aqueous-phase [Bi(HO2)(OH)(H2O)3]+ (roughly square pyramidal, singlet, ligand bound by 1 O, protonated at O; ligand, in any protonation state: peroxide) was studied in B3LYP-D4/C-PCM with no outer waters, where its d(O–H) of the most positively charged hydrogen equals 0.973 Å, its zero-point energy equals 263.0 kJ/mol and its co-ordination number of the bismuth centre equals 5.

[ScCl(H2O)7]²⁺(aq) (CN = 8, square antiprismatic, total spin 0) was studied in B3LYP-D4/C-PCM with no outer waters, where its d(O–H) of the most positively charged hydrogen equals 0.971 Å, its zero-point energy equals 459.8 kJ/mol and its co-ordination number of the scandium centre equals 8.

Within B3LYP-D4/C-PCM with no outer waters, [Co(C2H2O2S)(H2O)4] dissolved in water (octahedral, quartet, ligand bound by 1 carboxyl O and 1 thiol S; ligand, in any protonation state: thioglycolate) is found to have a d(O–H) of the most positively charged hydrogen of 0.971 Å, a zero-point energy of 363.4 kJ/mol and a co-ordination number of the cobalt centre of 6.

[Co(OH)4(H2O)2]⁻(aq) (octahedral structure, 2S + 1 = 1) was studied in B3LYP-D4/C-PCM with no outer waters, where its d(O–H) of the most positively charged hydrogen equals 0.973 Å, its zero-point energy equals 269.7 kJ/mol and its co-ordination number of the cobalt centre equals 6.

Within B3LYP-D4/C-PCM with no outer waters, [CdF(OH)(H2O)3] dissolved in water (distorted trigonal bipyramidal, singlet) (remark: a structure keeps a stray imaginary mode) is found to have a d(O–H) of the most positively charged hydrogen of 0.971 Å, a zero-point energy of 219.6 kJ/mol and a co-ordination number of the cadmium centre of 5.

Within B3LYP-D4/C-PCM with no outer waters, aqueous [Ti(C5H7O2)(OH)3(H2O)] (distorted octahedral, singlet, ligand bound by 2 carbonyl O; ligand, in any protonation state: acetylacetonate) is found to have a d(O–H) of the most positively charged hydrogen of 0.971 Å, a zero-point energy of 455.0 kJ/mol and a co-ordination number of the titanium centre of 6.

the triply charged cation [Fe(C2H3N3)(H2O)5]³⁺ in water (octahedral, sextet, ligand bound by 1 ring N, protonated at ring N; ligand, in any protonation state: 1,2,4-triazole) was studied in B3LYP-D4/C-PCM with no outer waters, where its d(O–H) of the most positively charged hydrogen equals 0.973 Å, its zero-point energy equals 488.9 kJ/mol and its co-ordination number of the iron centre equals 6.

[Si(C2H4NO2)2(OH)2] dissolved in water (octahedral, singlet, ligand bound by 2 amine N and 2 carboxyl O; ligand, in any protonation state: glycinate) was studied in B3LYP-D4/C-PCM with no outer waters, where its d(O–H) of the most positively charged hydrogen equals 0.967 Å, its zero-point energy equals 457.8 kJ/mol and its co-ordination number of the silicon centre equals 6.

Within B3LYP-D4/C-PCM with no outer waters, the aqueous [GeCl3(OH)3]²⁻ ion (octahedral structure, 2S + 1 = 1) is found to have a d(O–H) of the most positively charged hydrogen of 0.969 Å, a zero-point energy of 113.4 kJ/mol and a co-ordination number of the germanium centre of 6.

the aqueous [TaOF4(OH)]²⁻ ion (octahedral structure, 2S + 1 = 1) was studied in B3LYP-D4/C-PCM with no outer waters, where its d(O–H) of the most positively charged hydrogen equals 0.969 Å, its zero-point energy equals 59.2 kJ/mol and its co-ordination number of the tantalum centre equals 6.

[Cu(CHO2)(H2O)2] dissolved in water (distorted T-shaped, singlet, ligand bound by 1 carboxyl O; ligand, in any protonation state: formate) was studied in B3LYP-D4/C-PCM with no outer waters, where its d(O–H) of the most positively charged hydrogen equals 0.971 Å, its zero-point energy equals 188.2 kJ/mol and its co-ordination number of the copper centre equals 3.

Within B3LYP-D4/C-PCM with no outer waters, aqueous [Au(C6H5N3)(OH)(H2O)2]²⁺ (square planar, singlet, ligand bound by 1 ring N, protonated at ring N; ligand, in any protonation state: benzotriazole) is found to have a d(O–H) of the most positively charged hydrogen of 0.978 Å, a zero-point energy of 457.5 kJ/mol and a co-ordination number of the gold centre of 4.